First-principles data

[r²SCAN] Lu3AlO6 (space group R-3, No. 148), neutral missing Al atom (V_{Al}): change of the net moment by a vacancy = 3 μB
[r2SCAN+rVV10] Ba4AsTe2Br (space group I4/mmm, No. 139), neutral missing Br atom (V_{Br}): change of the net moment by a vacancy = 1 μB
[r2SCAN+rVV10] CaAg2Te2 (space group P-3m1, No. 164), neutral missing Ca atom (V_{Ca}): change of the net moment by a vacancy = 0.00 μB
[r2SCAN+rVV10] Zr3Pd3CdAs2 (space group Imm2, No. 44), neutral missing Pd atom (V_{Pd}): change of the net moment by a vacancy = 0.00 μB
[r²SCAN] Ba3SrTh4O12 (space group R3c, No. 161), neutral missing O atom (V_{O}): change of the net moment by a vacancy = 0.00 μB
[r2SCAN+rVV10] BaPdS2 (space group I41/amd, No. 141), neutral missing S atom (V_{S}): change of the net moment by a vacancy = 0.00 μB
[r²SCAN] LiZnN (space group F-43m), neutral N vacancy: change of the net moment by a vacancy = 0.00 μB
[r2SCAN+U] Y6WMo5O18 (space group P21), neutral Mo vacancy: change of the net moment by a vacancy = 0.00 μB